## P8Si3SnZn4 (space group C2, no. 5)
PET-OMAD-S (machine-learned potential) results
formation energy referenced to the I-42d phases of ZnSnP2 and ZnSiP2: 13 meV per atom